Simulation summary

Task: estimate the DFT-HSE06 result for substitutional tin on the selenium site in zinc-blende CdSe (1 out of 16).
Answer: calculated gap between filled and empty levels 0.000 eV, net spin moment of the cell 2 μB and largest spin moment on one atom 0.533 μB

Q: What does PET-OMat-S (machine-learned potential) give for substitutional titanium on the scandium site in Sc2SbBi (P63/mmc, no. 194) (1 out of 16)?
A: The substitution energy is 1.31 eV.